ZrOS [P213] by HSE -> calculated least direct gap 4.26 eV, calculated band gap with spin-orbit coupling 3.49 eV, density 4.99 g/cm³, energy above competing phases -21 meV/atom; vs lab value: density = 4.87 g/cm³ (cubic)
rhombohedral InGeTe$_{2}$ [R-3m, No. 166] by r²SCAN+rVV10 -> shear modulus 23 GPa, Young's modulus 60 GPa
tetragonal BaTe$_{2}$ [I4/mcm, No. 140], (112)-oriented surface by r²SCAN+rVV10 -> semilocal electron affinity 3.23 eV, semilocal ionisation energy 3.96 eV
D024 TiPd3 [P63/mmc], (0001) surface by r²SCAN -> surface energy 1.72 J/m2
hexagonal Al$_{2}$BaO$_{4}$ [P6$_{3}$, No. 173] by r²SCAN -> net moment 0.00 μB/atom
tetragonal BeMgSe$_{2}$ [I-42d, No. 122] by HSE -> calculated least direct gap 3.62 eV, calculated band gap with spin-orbit coupling 3.49 eV
tetragonal Pd$_{2}$PbO$_{4}$ [I4$_{1}$/a, No. 88] by r²SCAN -> density 9.40 g/cm³, energy above competing phases 1 meV/atom, cohesive energy 4.00 eV/atom, states at Fermi level 0.45 per eV per atom
tetragonal CrPdSbO$_{6}$ [P4$_{2}$nm, No. 102] by r²SCAN -> bulk modulus 223 GPa